First-principles data

## KAgO [I4/mmm], N<sub>O</sub> defect
r²SCAN with HSE06 band edges results
number of unpaired electrons in the 0 charge state: 1
number of unpaired electrons in the -1 charge state: 0.00

## ordered CdGe<sub>0.5</sub>Si<sub>0.5</sub>P<sub>2</sub> [I-4], Va<sub>Ge</sub> defect
r²SCAN with HSE06 band edges results
number of unpaired electrons in the -4 charge state: 0.00